Calculated properties

| Formula | System | Method | Remark | Result |
|---|---|---|---|---|
| removal of one fluorine atom from an isolated SiHFCl2 molecule to leave SiHCl2 | - | PBE0-D3(BJ)//ωB97X-D3(BJ) | not checked against measurements | bond strength (BDE, 0 K) 6.37 eV |
| the second intermediate in the aqueous cleavage of the Ge-Si bond of Ge(SiH3)(OH)2-SiH3 (a cluster model of SiGe) by water (helped by NH3) | 3 further explicit waters, etchant at 1 mol/L, associative path; at this point: with the bond broken and a new group on the center | B3LYP-D4/C-PCM | - | Ge–Si(leaving group) distance 4.179 Å |
| the transition state for diffusion of O into the Ru(0001) surface | 1.7 O atoms/nm², between its most stable site up to 2.15 Å deep and that 2.15 to 4.3 Å deep | rev-vdW-DF2 | - | height of the oxygen atom over the uppermost atoms of the pristine surface -2.00 Å; d_min(O–Ru) 1.85 Å; O Bader charge -0.92 e |
| the gas-phase reaction AsH2Br → AsH + HBr | - | PBE0-D3(BJ) | not checked against measurements | ΔH_rxn at 298 K 188.6 kJ mol⁻¹; ΔS of reaction at T = 298 K and p = 1 bar 126 J/(mol K) |
| low-density a-InGaZnO4 (ρ = 4.75 g/cm³) | Ga atom (bonded to 4 O; 3.95 Å from the defect) at an O vacancy holding one H (charge -1; as H on metal; the missing O was bonded to 3 In; nearest metals In at 2.0 Å, In at 2.2 Å, In at 2.3 Å, Ga at 3.2 Å and Zn at 3.6 Å) | LAK on r2SCAN geometries | such values missed their lab check; a learned potential made the glass; it may ionize in a larger cell; metals trap two of the electrons, and in HSE06 such forms are almost never as stable as charge +1 | quadrupole interaction constant C_Q of the ⁷¹Ga nucleus -7.9 MHz |
| anatase polymorph of TiO2 | coherently strained (101) film, biaxial ε∥ = -0.5%, C2/m symmetry | DFT-LDA | not checked against measurements | calculated band gap 2.11 eV |
| dissociation of adsorbed SiF into adsorbed F and Si on the Ni/Si-terminated NiSi(111) surface | - | r2SCAN+rVV10//rev-vdW-DF2 | the same calculation in rev-vdW-DF2 missed its lab check; the surface itself rearranges; only an estimate, as no saddle converged | reaction barrier measured from the adsorbed reactant 0.81 eV |
| silicon (100)-(2×1) with a single chlorine on each dimer atom | etch step (*Ge)(*Si)SiCl2 + Cl(g) → (*Si)SiCl3 + *Ge• (Cl• breaking the Si-Ge back bond, from the Si side; once the site has reacted with 1 Cl2; Ge in place of one of the site's Si neighbours), 1.18 nm² surface cell | HSE06-D3(BJ)//r2SCAN+rVV10 with a ωB97M-V cluster correction | r2SCAN+rVV10 missed its lab check on barriers; includes the strain of a crowded layer; semilocal DFT tends to lower or remove radicals' barriers | E(TS) − E(adsorbed state) 0.06 eV; transition-state energy relative to the final state, ETS − EFS 2.59 eV |